Computed values

r2SCAN gives La<sub>2</sub>Pd<sub>3</sub>CuSi<sub>4</sub> in P-4m2 a spectral width of the indefinite-permittivity range of 0.00 eV and a ⟨ε<sub>2</sub>^inter⟩ (800–2500 nm) of 27. r2SCAN predicts that RhZn<sub>2</sub>Ga in P6<sub>3</sub>/mmc has a spectral width of the indefinite-permittivity range of 0.00 eV and a ⟨ε<sub>2</sub>^inter⟩ (800–2500 nm) of 24. r2SCAN gives La<sub>5</sub>Ag<sub>3</sub> in P6<sub>3</sub>/mcm a spectral width of the indefinite-permittivity range of 0.00 eV and a ⟨ε<sub>2</sub>^inter⟩ (800–2500 nm) of 49. r2SCAN predicts that Rh<sub>3</sub>In<sub>2</sub>Sn<sub>2</sub> in R-3m has a spectral width of the indefinite-permittivity range of 0.00 eV and a ⟨ε<sub>2</sub>^inter⟩ (800–2500 nm) of 31. r2SCAN gives TaRhPd<sub>6</sub> in I4/mmm a spectral width of the indefinite-permittivity range of 0.00 eV and a ⟨ε<sub>2</sub>^inter⟩ (800–2500 nm) of 54. r2SCAN gives RhPt<sub>5</sub>Zn<sub>6</sub> in P2/m a spectral width of the indefinite-permittivity range of 0.00 eV and a ⟨ε<sub>2</sub>^inter⟩ (800–2500 nm) of 17. r2SCAN gives GaAl<sub>4</sub> in R-3m a spectral width of the indefinite-permittivity range of 0.00 eV and a ⟨ε<sub>2</sub>^inter⟩ (800–2500 nm) of 62. r2SCAN predicts that MgGa<sub>6</sub>Al in P4/mmm has a spectral width of the indefinite-permittivity range of 0.00 eV and a ⟨ε<sub>2</sub>^inter⟩ (800–2500 nm) of 51. r2SCAN predicts that Ta8W2Ru in C2/m has a spectral width of the indefinite-permittivity range of 0.00 eV and a ⟨ε<sub>2</sub>^inter⟩ (800–2500 nm) of 44. r2SCAN predicts that NbPdPtAl in P4mm has a spectral width of the indefinite-permittivity range of 0.00 eV and a ⟨ε<sub>2</sub>^inter⟩ (800–2500 nm) of 31. r2SCAN gives LaPt2Al3 in C2/m a spectral width of the indefinite-permittivity range of 0.00 eV and a ⟨ε<sub>2</sub>^inter⟩ (800–2500 nm) of 45. r2SCAN predicts that Nb2Ni3Ge in P63/mmc has a spectral width of the indefinite-permittivity range of 0.00 eV and a ⟨ε<sub>2</sub>^inter⟩ (800–2500 nm) of 49. r2SCAN gives TaAu4 in I4/mmm a spectral width of the indefinite-permittivity range of 0.00 eV and a ⟨ε<sub>2</sub>^inter⟩ (800–2500 nm) of 33. r2SCAN gives Ba3In8Sn3 in Immm a spectral width of the indefinite-permittivity range of 0.00 eV and a ⟨ε<sub>2</sub>^inter⟩ (800–2500 nm) of 53. r2SCAN predicts that TiCu<sub>9</sub> in C2/m has a spectral width of the indefinite-permittivity range of 0.00 eV and a ⟨ε<sub>2</sub>^inter⟩ (800–2500 nm) of 46. r2SCAN predicts that Sc<sub>2</sub>Ru<sub>3</sub>Ir in P6<sub>3</sub>/mmc has a spectral width of the indefinite-permittivity range of 0.00 eV and a ⟨ε<sub>2</sub>^inter⟩ (800–2500 nm) of 47. r2SCAN gives La<sub>2</sub>Ag<sub>3</sub>Ga<sub>5</sub> in Ibam a spectral width of the indefinite-permittivity range of 0.00 eV and a ⟨ε<sub>2</sub>^inter⟩ (800–2500 nm) of 37. r2SCAN predicts that Mg<sub>2</sub>Zn<sub>3</sub>Ga in Cm has a spectral width of the indefinite-permittivity range of 0.00 eV and a ⟨ε<sub>2</sub>^inter⟩ (800–2500 nm) of 37. r2SCAN predicts that Ca2AgGa3 in Cm has a spectral width of the indefinite-permittivity range of 0.00 eV and a ⟨ε<sub>2</sub>^inter⟩ (800–2500 nm) of 25. r2SCAN gives YZnAlGe<sub>2</sub> in P3m1 a spectral width of the indefinite-permittivity range of 0.07 eV and a ⟨ε<sub>2</sub>^inter⟩ (800–2500 nm) of 12. r2SCAN predicts that Mg4PtAg2 in R-3m has a spectral width of the indefinite-permittivity range of 0.00 eV and a ⟨ε<sub>2</sub>^inter⟩ (800–2500 nm) of 36. r2SCAN gives In<sub>3</sub>Ga<sub>3</sub>Sn in R-3 a spectral width of the indefinite-permittivity range of 0.00 eV and a ⟨ε<sub>2</sub>^inter⟩ (800–2500 nm) of 106. r2SCAN predicts that HfAg<sub>4</sub> in I4/m has a spectral width of the indefinite-permittivity range of 0.00 eV and a ⟨ε<sub>2</sub>^inter⟩ (800–2500 nm) of 30. r2SCAN predicts that Y<sub>2</sub>PdCu<sub>3</sub> in Fmmm has a spectral width of the indefinite-permittivity range of 0.00 eV and a ⟨ε<sub>2</sub>^inter⟩ (800–2500 nm) of 38.